| compound | symmetry | case | functional | remark | result |
|---|---|---|---|---|---|
| Ag$_4$Cu$_5$ | - | slab model of the (001) surface, ~12 Å slab cut parallel to {531} of the cubic parent structure, with Rh occupying the outermost Ag sites | DFT (PBEsol) | - | average nearest-neighbour interatomic distance 2.499 Å; thickness between the outermost atoms 10.06 Å; minimum distance d$_{min}$ from a substitution site to any atom in the rest of the slab 2.407 Å |
| SrZnOTe | Cmc21 | (100) surface, 4.2 Å film | HSE06 hybrid DFT | - | average nearest-neighbour interatomic distance 2.218 Å; height difference between the highest and lowest nuclei in the film 4.613 Å; min. internuclear distance 1.865 Å |
| CeIrSb | Pnma | (0 1 0)-oriented surface, 9.1 Å thick layer | r2SCAN meta-GGA | - | average nearest-neighbour interatomic distance 2.708 Å; height difference between the highest and lowest nuclei in the film 7.562 Å; min. internuclear distance 2.634 Å |
| YHf2N3 | P-3m1 | (11-20) surface, 8.1 Å film | r2SCAN meta-GGA | - | average nearest-neighbour interatomic distance 2.174 Å; height difference between the highest and lowest nuclei in the film 7.240 Å; min. internuclear distance 2.064 Å |
| TaSe$_4$ | P4/mcc | (1 1 0)-oriented surface, 16.7 Å thick layer | r2SCAN meta-GGA | - | average nearest-neighbour interatomic distance 2.521 Å; height difference between the highest and lowest nuclei in the film 16.50 Å; min. internuclear distance 2.336 Å |
| Ti2Al3 | I4/mmm | (100) surface, 7.0 Å film | r2SCAN meta-GGA | - | average nearest-neighbour interatomic distance 2.708 Å; height difference between the highest and lowest nuclei in the film 5.423 Å; min. internuclear distance 2.624 Å |
| RuNiCu | Imm2 | (0 1 0)-oriented surface, 7.2 Å thick layer | DFT (PBEsol) | - | average nearest-neighbour interatomic distance 2.478 Å; height difference between the highest and lowest nuclei in the film 5.430 Å; min. internuclear distance 2.442 Å |
| ZrSnSe$_4$ | Cmc2$_1$ | two-dimensional structure, 1-layer | r2SCAN+D3(BJ) | - | average nearest-neighbour interatomic distance 2.557 Å; thickness between the outermost atoms 7.124 Å; cell length a 3.804 Å; unit-cell edge length b 10.86 Å |
| Ta$_3$In | P4/mmm | (1 1 0)-oriented surface, 7.2 Å thick layer | r2SCAN meta-GGA | - | average nearest-neighbour interatomic distance 2.811 Å; height difference between the highest and lowest nuclei in the film 5.559 Å; min. internuclear distance 2.740 Å |
| potassium manganese chloride | P2$_1$/m | (0 0 1)-oriented surface, 8.0 Å thick layer | HSE06 hybrid DFT | not the ground state | average nearest-neighbour interatomic distance 2.544 Å; height difference between the highest and lowest nuclei in the film 5.798 Å; min. internuclear distance 2.321 Å |
| iron tetraphosphide | - | slab model of the (110) surface, ~9 Å thick, outermost P replaced by Sb | DFT (PBEsol) | - | average nearest-neighbour interatomic distance 2.225 Å; thickness between the outermost atoms 8.733 Å; minimum distance d$_{min}$ from a substitution site to any atom in the rest of the slab 2.443 Å |
| Y$_5$Pd$_4$In | P4/mmm | (1 0 1)-oriented surface, 3.4 Å thick layer | DFT (PBEsol) | - | average nearest-neighbour interatomic distance 2.727 Å; height difference between the highest and lowest nuclei in the film 4.114 Å; min. internuclear distance 2.624 Å |
| CaLaNiCu | Amm2 | (0 1 0)-oriented surface, 3.9 Å thick layer | r2SCAN meta-GGA | - | average nearest-neighbour interatomic distance 2.646 Å; height difference between the highest and lowest nuclei in the film 2.721 Å; min. internuclear distance 2.483 Å |
| PdCuZnAl | P4mm | (1 1 0)-oriented surface, 8.6 Å thick layer | r2SCAN meta-GGA | - | average nearest-neighbour interatomic distance 2.521 Å; height difference between the highest and lowest nuclei in the film 6.502 Å; min. internuclear distance 2.481 Å |
| lithium gallate | I-42d | (1 1 0)-oriented surface, 7.9 Å thick layer | HSE06 hybrid DFT | - | average nearest-neighbour interatomic distance 1.824 Å; height difference between the highest and lowest nuclei in the film 6.460 Å; min. internuclear distance 1.722 Å |
| Be$_2$ZnTe$_3$ | Cc | (0 1 0)-oriented surface, 18.3 Å thick layer | HSE06 hybrid DFT | - | average nearest-neighbour interatomic distance 2.453 Å; height difference between the highest and lowest nuclei in the film 16.70 Å; min. internuclear distance 2.358 Å |
| NaCdAs | F-43m | (1 1 0)-oriented surface, 13.8 Å thick layer | r2SCAN meta-GGA | - | average nearest-neighbour interatomic distance 2.783 Å; height difference between the highest and lowest nuclei in the film 12.34 Å; min. internuclear distance 2.680 Å |
| BaGa$_2$Ge$_2$ | I4/mmm | (1 0 0)-oriented surface, 4.5 Å thick layer | r2SCAN meta-GGA | - | average nearest-neighbour interatomic distance 2.797 Å; height difference between the highest and lowest nuclei in the film 2.761 Å; min. internuclear distance 2.646 Å |
| TaNb$_2$Mo$_5$ | I4/mmm | (1 0 0)-oriented surface, 4.5 Å thick layer | r2SCAN meta-GGA | - | average nearest-neighbour interatomic distance 2.593 Å; height difference between the highest and lowest nuclei in the film 2.347 Å; min. internuclear distance 2.519 Å |
| SnAsSe3 | P63mc | sheet, 2 layers | r2SCAN+D3(BJ) | - | average nearest-neighbour interatomic distance 2.702 Å; thickness between the outermost atoms 16.16 Å; mean spacing of neighbouring layers 9.547 Å |
| MgZrPtPd | F-43m | (1 1 0)-oriented surface, 9.2 Å thick layer | r2SCAN meta-GGA | - | average nearest-neighbour interatomic distance 2.722 Å; height difference between the highest and lowest nuclei in the film 7.139 Å; min. internuclear distance 2.650 Å |
| Co$_7$Ga$_3$ | C2/m | (0 1 0)-oriented surface, 8.1 Å thick layer | r2SCAN meta-GGA | - | average nearest-neighbour interatomic distance 2.409 Å; height difference between the highest and lowest nuclei in the film 6.345 Å; min. internuclear distance 2.351 Å |
| Ti2CrAg | P4/mmm | (110) surface, 8.5 Å film | r2SCAN meta-GGA | - | average nearest-neighbour interatomic distance 2.551 Å; height difference between the highest and lowest nuclei in the film 6.437 Å; min. internuclear distance 2.388 Å |
| InGaNSb | Pmn2$_1$ | (1 0 0)-oriented surface, 9.6 Å thick layer | r2SCAN meta-GGA | - | average nearest-neighbour interatomic distance 2.142 Å; height difference between the highest and lowest nuclei in the film 8.977 Å; min. internuclear distance 1.838 Å |
| hafnium disulfide | Fd-3m | (0 0 1)-oriented surface, 12.8 Å thick layer | HSE06 hybrid DFT | - | average nearest-neighbour interatomic distance 2.492 Å; height difference between the highest and lowest nuclei in the film 10.75 Å; min. internuclear distance 2.429 Å |
| Nb$_4$W$_3$Mo$_4$ | C2/m | (1 1 0)-oriented surface, 13.3 Å thick layer | r2SCAN meta-GGA | - | average nearest-neighbour interatomic distance 2.701 Å; height difference between the highest and lowest nuclei in the film 12.69 Å; min. internuclear distance 2.593 Å |
| rock salt chromium nitride | - | (0 0 1)-oriented surface, 4.1 Å thick layer | DFT (PBEsol) | not the ground state; doubtful | average nearest-neighbour interatomic distance 1.903 Å; min. internuclear distance 1.903 Å |
| Zr$_2$RhAu$_6$ | C2/m | (0 0 1)-oriented surface, 12.5 Å thick layer | r2SCAN meta-GGA | - | average nearest-neighbour interatomic distance 2.798 Å; height difference between the highest and lowest nuclei in the film 10.79 Å; min. internuclear distance 2.641 Å |
| In5GaP6 | C2 | (100) surface, 12.3 Å film | HSE06 hybrid DFT | - | average nearest-neighbour interatomic distance 2.472 Å; height difference between the highest and lowest nuclei in the film 10.83 Å; min. internuclear distance 2.375 Å |
| lead(IV) sulfide | - | slab model of the (010) surface, ~10 Å thick, outermost Pb replaced by Sn | DFT (PBEsol) | - | average nearest-neighbour interatomic distance 2.307 Å; thickness between the outermost atoms 6.999 Å; minimum distance d$_{min}$ from a substitution site to any atom in the rest of the slab 2.705 Å |
| CrIr2 | - | (001) film, about 8 Å thick ({0001} on the underlying hexagonal axes), with Co for the outermost Ir | DFT (PBEsol) | doubtful | average nearest-neighbour interatomic distance 2.467 Å; thickness between the outermost atoms 6.138 Å; minimum distance d$_{min}$ from a substitution site to any atom in the rest of the slab 2.425 Å |
| Zr2AuAg | P4mm | (110) surface, 9.8 Å film | r2SCAN meta-GGA | - | average nearest-neighbour interatomic distance 2.826 Å; height difference between the highest and lowest nuclei in the film 7.603 Å; min. internuclear distance 2.754 Å |